First-principles data

HSE06 on r2SCAN+rVV10 geometries run on antipolar orthorhombic (Pbca) HfO2 with Si on 6.25% of the cation sites, clamped to the polar phase's (001) plane at +1% biaxial strain, in its own lowest orientation, one quasi-random Hf30Si2O64 cell (remark: not checked against measurements; the polar phase is strongly distorted) finished: energy relative to the polar Pca21 film = 43.9 meV per formula unit
ωB97M-V//r2SCAN+rVV10 run on O3 adsorbed on hydroxylated monoclinic HfO2(-111), with 2.3 terminal OH and 2.3 bridging OH per nm², coverage 0.76 per nm², intact (remark: not checked against measurements) finished: adsorption energy (negative if bound) = -0.45 eV
ωB97M-V//ωB97X-D3(BJ) run on gaseous ZrCl4(NHMe2), name: tetrachloro(dimethylamine)zirconium finished: change in the cation's energy on relaxing from the neutral's geometry (the cation is in loosely held pieces) = -1.86 eV, change in the anion's energy on relaxing from the neutral's geometry = -0.46 eV
DFT (r2SCAN) run on GaN (P63mc) with Sn on 2.08% of the Ga sites (9.2×10²⁰ cm⁻³), periodic array of neutral dopants, at the undoped r2SCAN lattice, no spin-orbit coupling (remark: not checked against measurements) finished: dopant scattering potential for electrons (rms matrix element times cell volume, between states 0.61 Å⁻¹ apart and 1.21 eV from the band edge) = 150 eV Å³
HSE06 on r2SCAN geometries run on amorphous Ga-Zn oxide (Ga:Zn = 1:1), Ga atom (bonded to 4 O; 3.73 Å from the defect) at interstitial H (charge -1; as a hydroxyl; nearest metals Ga at 2.2 Å, Ga at 2.4 Å, Zn at 2.4 Å, Zn at 2.6 Å and Zn at 2.7 Å) (remark: such values missed their lab check; a learned potential made the glass; metals trap two of the electrons, and in HSE06 such forms are almost never as stable as charge +1; includes a lasting rearrangement of the glass) finished: quadrupole coupling C_Q of ⁷¹Ga = 21.0 MHz
DFT (r2SCAN) run on amorphous 1:1:4 indium-gallium-zinc oxide, O atom (bonded to 1 Ga and 3 Zn; 3.52 Å from the defect) at interstitial H (charge +1; as a hydroxyl; nearest metals Zn at 2.5 Å, Zn at 2.5 Å, In at 2.6 Å, Zn at 2.7 Å and In at 2.7 Å) (remark: such values missed their lab check; a learned potential made the glass; includes a lasting rearrangement of the glass) finished: quadrupole coupling C_Q of ¹⁷O = -3.88 MHz, field-gradient asymmetry η = 0.85
ωB97M-V/C-PCM//B3LYP-D4 run on F⁻-induced In–O bond scission in the In2O3 model cluster InF2(H2O)-OIn(OH)2(H2O) in water, pathway with the entering group first bound to the metal, at 1 M etchant with 3 more explicit waters (remark: this method missed its lab check; includes the metal's uptake of water; the metal may hold too few waters; forms with a further bridge, which can be much lower, were left out) finished: Gibbs energy of the reactant complex relative to the separated reactants (25 °C) = -83.8 kJ/mol, Gibbs energy of the first transition state relative to the separated reactants (In-F forms, 25 °C) = -64.4 kJ/mol, Gibbs energy of the intermediate relative to the separated reactants (with the bond whole and a new group other than water on the metal, 25 °C) = -120.4 kJ/mol, Gibbs energy of the second transition state relative to the separated reactants (In-O breaks, 25 °C) = -61.3 kJ/mol, Gibbs energy of the product complex relative to the separated reactants (25 °C) = -58.8 kJ/mol
ωB97M-V/SMD//B3LYP-D4 run on third transition state in the aqueous cleavage of the Si-N bond of Si(NH2)3-NHSiH3 (a cluster model of silicon nitride) by HF with H3PO4, 3 further explicit waters, etchant at 1 mol/L, its parts already together, associative path; at this point: Si-O forms finished: Si-N Wiberg bond order (bond to the leaving group) = 0.81, intrinsic atomic orbital charge on the central Si = 1.79 e, intrinsic atomic orbital charge on the leaving N = -1.16 e, Si-O Wiberg bond order (forming bond) = 0.10
RPBE//r2SCAN+rVV10 run on initially bare Mo(110), after adsorbing 10.7 H per nm², reaction 1/2 H2(g) → H(surface), 0.84 nm² cell (remark: r2SCAN+rVV10 missed its lab check) finished: mean reaction energy (from zero up to this coverage) = -0.58 eV, mean reaction energy (from 7.2 per nm² up to this coverage) = -0.53 eV
binary-encounter-Bethe (BEB) theory on Hartree-Fock orbitals with an ωB97M-V threshold run on gaseous TiCl3(NHtBu), name: (tert-butylamido)trichlorotitanium (remark: not checked against measurements; Hartree-Fock's electronic state may differ from DFT's) finished: total electron-impact ionization cross section at 10 eV = 0.0523 Å², total electron-impact ionization cross section at 12 eV = 0.310 Å², total electron-impact ionization cross section at 15 eV = 2.03 Å², total electron-impact ionization cross section at 20 eV = 7.54 Å², total electron-impact ionization cross section at 30 eV = 15.5 Å², total electron-impact ionization cross section at 50 eV = 22.2 Å²
one-shot HSE06 on r2SCAN+rVV10 orbitals and geometries run on free-standing (110)-cut membrane of rutile-structured TiO2 (P42/mnm) comprising 4 cationic layers, 2×1 cell, with 1 × (O replaced by 2 F) on each face per 38 Å² cell (remark: not checked against measurements) finished: surface energy (mean of both faces, relative to the crystal and free HF and H2O at 0 K) = -0.09 J/m2, energy change from the bare film (per O replaced by 2 F, taking up HF and giving off H2O, negative if favorable) = -1.322 eV, change in ionisation energy from the bare film (from the bulk band edge, mean of both faces) = 0.60 eV
ωB97M-V//ωB97X-D3(BJ) run on MoO(OH)⁻ formation by electron attachment to gas-phase MoOCl(OH) with loss of a neutral chlorine atom (remark: not checked against measurements) finished: thermochemical threshold energy at 0 K = 3.28 eV
ωB97M-V//ωB97X-D3(BJ) run on gaseous InH(OEt)⁺, cation of: ethoxohydridoindium finished: ground-state spin multiplicity = 1
rev-vdW-DF2//r2SCAN+rVV10 run on OH-terminated β-Ga2O3(010) (5.8 terminal and 5.8 bridging groups per nm²) after exchange of 2.9 OH groups per nm² for fluorine, reaction OH(surface) + HF(g) → F(surface) + H2O(g), periodic surface cell, 1.37 nm² in area (remark: not checked against measurements) finished: mean reaction energy (from zero up to this coverage) = -0.37 eV, mean reaction energy (from 0.7 per nm² up to this coverage) = -0.36 eV
PBE0-D3(BJ)//ωB97X-D3(BJ) run on gaseous OsOF3, name: trifluorooxoosmium (remark: not checked against measurements) finished: vertical ionization energy = 11.28 eV, adiabatic ionization energy = 10.47 eV, vertical electron affinity = 2.92 eV, adiabatic electron affinity = 3.29 eV, anion vertical detachment energy = 3.69 eV
ωB97M-V//ωB97X-D3(BJ) run on gas-phase dissociation Si(O)Me⁺ → SiO⁺ + CH3 (remark: not checked against measurements) finished: dissociation energy at 0 K = 4.26 eV
r2SCAN+rVV10 run on monoclinic (P21/c) ZrO2 with Cd on 9.38% of the cation sites and compensating vacancies on 4.69% of the O sites, stress-free, one quasi-random Zr29Cd3O61 cell (remark: not checked against measurements) finished: mean optical permittivity = 4.77
RPBE + Boltzmann transport run on Au3In (space group #59), cell chosen so that a < b (remark: the same calculation in r2SCAN missed its lab check) finished: phonon-limited resistivity at 673 K (along a) = 25.4 μΩ cm, phonon-limited resistivity at 673 K (along b) = 32.9 μΩ cm, phonon-limited resistivity at 673 K (along c) = 36.2 μΩ cm, phonon-limited resistivity at 673 K (averaged over directions) = 30.8 μΩ cm
optB86b-vdW on r2SCAN geometries run on NiAl (space group Pm-3m), Ge on Ni's site, rich limits set by the pure elements or spontaneous vacancies, ignoring other compounds (remark: not checked against measurements) finished: solution energy (Ni-rich, Ge from bulk Ge) = 2.36 eV, solution energy (Al-rich, Ge from bulk Ge) = 1.30 eV
ωB97M-V/SMD//B3LYP-D4 with no outer waters run on aqueous [RuF3(OH)(H2O)2], octahedral, triplet finished: lowest Wiberg bond order from Ru to F = 0.52, highest Wiberg bond order from Ru to F = 0.57, Wiberg bond order from Ru to hydroxide = 0.80, lowest Wiberg bond order from Ru to water = 0.26, highest Wiberg bond order from Ru to water = 0.33
RPBE run on H2O on clean β-Mo2N(001), undissociated, 0.69 molecules/nm² (remark: the same calculation in r2SCAN+rVV10 missed its lab check; the surface is metastable, as it has a lower form) finished: adsorption energy (negative if bound) = -0.35 eV
HSE06 on r2SCAN geometries run on amorphous 1:1:2 indium-gallium-zinc oxide, O atom (bonded to 1 In and 3 Zn; 3.41 Å from the defect) at an O vacancy holding two H (charge +2; as one H on metal and a hydroxyl; the missing O was bonded to 1 In, 1 Ga and 2 Zn; nearest metals In at 2.0 Å, Zn at 2.2 Å, Zn at 2.4 Å, Ga at 2.6 Å and Zn at 3.5 Å) (remark: such values missed their lab check; a learned potential made the glass; includes a lasting rearrangement of the glass) finished: quadrupole coupling C_Q of ¹⁷O = -3.28 MHz
PBE0-D3(BJ)/SMD//B3LYP-D4 run on the aqueous cleavage of the Si-O bond of Si(OH)2-O in the ring Si(OH)2O(Si(OH)2O)3 (a cluster model of SiO2) by H3PO4, 3 further explicit waters, etchant at 1 mol/L, associative path (remark: this method missed its lab check) finished: Gibbs energy of the reactant complex relative to the separated reactants (25 °C) = -20.4 kJ/mol, Gibbs energy of the first transition state relative to the separated reactants (Si-O forms, 25 °C) = 41.8 kJ/mol, Gibbs energy of the intermediate relative to the separated reactants (adduct, 25 °C) = 37.5 kJ/mol, Gibbs energy of the second transition state relative to the separated reactants (Si-O breaks and H transfer, 25 °C) = 54.8 kJ/mol, Gibbs energy of the product complex relative to the separated reactants (25 °C) = 2.5 kJ/mol
PBEsol ΔSCF on r2SCAN geometries run on β-Si3N4 (space group P63/m), C on N's site next to Ge on Si's site, charge +1, on the N site with 3 Si at 1.73 Å, atom: C with 1 N at 1.69 Å, 2 Si at 1.89 to 1.90 Å and 1 Ge at 1.95 Å, part of the defect (remark: such values missed their lab check) finished: core-level C 1s binding-energy shift (relative to C on Si's site at charge 0) = -4.07 eV